DFT results

## oxygen vacancy near the a-La2O3/a-HfO2 interface, 1.2 Å from interface 1 in a-La2O3, coordinated by 1 Hf and 3 La
TASK results
remark: one site in one model; the glass itself may hold the carrier; the same calculation in HSE06 missed its lab check
transition level above valence band of amorphous La2O3 (0/-1): 3.90 eV
transition level above valence band of amorphous La2O3 (-1/-2): 4.18 eV